DFT results

[HSE06] SiO2 on the polar faces of 4H-SiC, C atom (bonded to 4 Si at 1.79 to 1.86 Å; 2.8 Å from the defect's centre; 1.6 Å into the 4H-SiC from the interface at the Si face (0001) of 4H-SiC) at interstitial H (charge 0; spin moment 1 μB; 1.2 Å into the amorphous SiO2 from the interface at the Si face (0001) of 4H-SiC) in a stack (remark: one small model of the interface): IAO atomic charge of carbon in the electronic ground state = -1.09 e